Calculated properties

Compound, Symmetry, System, Theory, Remark, Result
C₄Hf₅N (100) surface, "C2/m, no. 12", slab thickness = 18.7 Å, PET-MAD-S 1.6 (machine-learned potential), -, surface energy 4.27 J/m²
AlSb₄SnZr₁₀, "I422, no. 97", "Cd-on-Sb substitution (Cd_Sb), 25% Cd-doped", OFR2, -, density of states within about 0.4 eV of the Fermi level 0.847 states/eV per atom
CdSe₄Sn₃ (10-10) surface, "R-3m, no. 166", slab thickness = 3.6 Å, HISS, -, ionization potential 5.23 eV
potassium tin tribromide (KSnBr₃), "Cmcm, no. 63", "(100) surface, slab thickness = 6.4 Å", HSE, -, theoretical smallest direct gap 1.890 eV
Au₃Pd₂Sn₂ (100) surface, "C2/m, no. 12", slab thickness = 4.6 Å, GGA-PBEsol, -, density of states within about 0.2 eV of the Fermi level 0.550 states/eV per atom
CaNiO₃ (11-20) surface, "R-3c, no. 167", slab thickness = 10.6 Å, r2SCAN+rVV10, doubtful: it includes the strain energy of another functional's geometry, surface energy 1.38 J/m²
CrF₆FeTl₂, "I4/mmm, no. 139", "Zn-on-Tl substitution (Zn_Tl), 1 out of 6", MS1, -, net spin moment of the cell 23 μB; largest spin moment on one atom 3.715 μB
Al₃Ti₄ (0001) surface, "P6₃/m, no. 176", slab thickness = 6.7 Å, SG4, -, density of states within about 0.2 eV of the Fermi level 1.249 states/eV per atom